1. Si0.5Ge0.5(100)-(2×1):H surface (initially one H per dimer atom) with HF added at a coverage of 1.6 nm⁻², recoil ejection of GeH2 from the surface, kick along the outward normal to the group GeH2 as a whole, which has 1 Ge-Ge and 1 Ge-Si bonds to the surface and whose Ge lies 1.34 Å below the highest atom, 1.22 nm² cell at 0 K, one trajectory after a recoil of 5.498 eV: r2SCAN molecular dynamics maximum atomic displacement in the slab as the GeH2 clears the surface 0.51 Å
2. Si, H(i)–Au(Si) pair, charge 0, spin 1, about Cs symmetry, nucleus: Si with 4 Si at 2.36 to 2.37 Å, 6.01 Å from the atom with the most spin, mean of 2 alike: r2SCAN on HSE06 geometries (remark: the ground state is unsure) net unpaired spin inside the atomic Voronoi polyhedron 0.033 electrons
3. suspended 6-cation-layer-thick TiO2 membrane cut parallel to the (001) plane of anatase (I41/amd), 2×2 cell, with 3 H2O taken up on each face per 57 Å² cell: r2SCAN+rVV10 (remark: not checked against measurements) mean metal–ligand bond distance ⟨d⟩ in metal layer 1 numbered from the surface and averaged over the two faces 1.926 Å, mean metal–ligand bond distance ⟨d⟩ in metal layer 2 numbered from the surface and averaged over the two faces 1.944 Å, mean metal–ligand bond distance ⟨d⟩ in metal layer 3 numbered from the surface and averaged over the two faces 1.945 Å
4. amorphous Ga-Zn mixed oxide with a molar Ga-to-Zn ratio of 5:1, Ga atom (neighbours O at 1.82, 1.85, 1.87 and 1.87 Å; nearest metal Ga at 2.79 Å; 4.12 Å from the defect) at an O vacancy (charge +1; the missing O was bonded to 3 Ga; nearest metals Ga at 1.6 Å, Ga at 2.3 Å, Ga at 2.5 Å, Ga at 2.9 Å and Ga at 3.3 Å): LAK on r2SCAN geometries (remark: not checked against measurements; a learned potential made the glass; it may ionize in a larger cell; the isotropic part lacks core polarization; this form is never the stable one in HSE06) a_iso for ⁶⁹Ga 144 MHz, ⁶⁹Ga principal hyperfine coupling (smallest in magnitude) 140 MHz, principal ⁶⁹Ga HFCC (middle in magnitude) 140 MHz, ⁶⁹Ga hyperfine tensor eigenvalue of greatest magnitude 151 MHz
5. substrate-free Hf0.5Zr0.5O2 film with a thickness of 8 cation layers, cut parallel to the (101) plane of the polar Pca21 crystal, polar axis c, Hf and Zr in alternate planes, with 1 × (O replaced by 2 F) on each face per 37 Å² cell: r2SCAN+rVV10 (remark: not checked against measurements; it may have no barrier to the lower form; only metastable) effective coordination number (ECN) in cation layer 7, counting from the positively polarised face 6.1, effective coordination number (ECN) in cation layer 8, counting from the positively polarised face 5.5
6. zincblende BP (No. 216), point defect O(i), neutral, 1e20 defects/cm³: HSE06 (partly with r2SCAN force constants) + T-matrix and Boltzmann transport (remark: the same calculation in r2SCAN missed its lab check; from a small supercell, whose images affect the defect strongly) average defect scattering rate of 1.5 THz phonons from the force-constant difference alone 0.0054 ns⁻¹, average defect scattering rate of 2 THz phonons from the force-constant difference alone 0.018 ns⁻¹, average defect scattering rate of 3 THz phonons from the force-constant difference alone 0.12 ns⁻¹, average defect scattering rate of 4 THz phonons from the force-constant difference alone 0.67 ns⁻¹, average defect scattering rate of 6 THz phonons from the force-constant difference alone 53 ns⁻¹, average defect scattering rate of 8 THz phonons from the force-constant difference alone 62 ns⁻¹
7. one molecule of N2 on a pristine free-standing double layer of hexagonal SiO2, at the transition state for passing through: r2SCAN+rVV10 hole enlargement (displacement away from the guest in the sheet plane, averaged over the nearest atoms) 0.04 Å, largest sheet-atom displacement 0.08 Å, strain energy of the sheet 0.08 eV, total m_spin 0.00 μ_B
8. Dy2O3 (Ia-3), interstitial W, with the pure elements as reservoirs: r2SCAN with HSE06 band edges (remark: a lower state may be missing; an unsure finite-size correction; the guest's 4f shell is frozen; not checked against measurements) ΔHf (EF = E_VBM + Eg/2) 4.16 eV, energetically most favorable charge state, Fermi level halfway between VBM and CBM 3 e
9. Pt (No. 225), γ-line for a rigid shift of 1/6[11-2] on the (111) plane, under 2% compressive biaxial strain in the plane: PBEsol on r2SCAN geometries (remark: not checked against measurements; the energy rises all the way to the end) unstable stacking fault energy γ_usf with relaxation only normal to the slip plane 240 mJ/m²
10. bare Mo(110), reaction [C8H17S]* + MoCl5 → Cl* + [C8H17S]MoCl4* at a full inhibitor layer of 1-octanethiol (bound by OctSH → C8H17S* + ½ H2; 5.9 per nm²), 1.54 nm² cell, gas at 10 Pa: transition-state theory on r2SCAN+rVV10 (remark: not checked against measurements; from a constrained structure, not a true saddle; the top may be a constrained point on the way into the layer; with estimated vibrations) log10(k_rev/s⁻¹) at 400 °C -5.0, log10 of the reaction probability per surface collision at 400 °C -16.0
11. gas-phase dissociative electron attachment e⁻ + AlMe(NMe2)2 → AlMe(NMe2)⁻ + NMe2: PBE0-D3(BJ)//ωB97X-D3(BJ) (remark: not checked against measurements) thermochemical threshold Eth(0 K) 2.79 eV
12. V_O filled by two H in amorphous Ga-Zn-O, Ga:Zn = 2:1, mean over 3 sites with 2 Ga + 1 Zn around the site, Fermi level at the conduction band minimum, against ½O2 and ½H2: HSE06 hybrid DFT (remark: a learned potential made the glass; not checked against measurements) ΔEf (charge 0) 4.09 eV